Calculated properties

r2SCAN+U gives KFeB4O6F3 (space group P21/c) an electron effective mass m$_{e}$* along the c direction of 14 mₑ.